Computed values

We ran PBEsol on Ba2SrMnSO5 (I4mm) (remark: doubtful: the cell and its end members may not have kept one structure) and found that its E$_{mix}$ (ref. Ba$_{2}$SrMnO$_{6}$ and Ba$_{2}$SrMnS$_{6}$, both Fm-3m) is 11.96 meV per atom.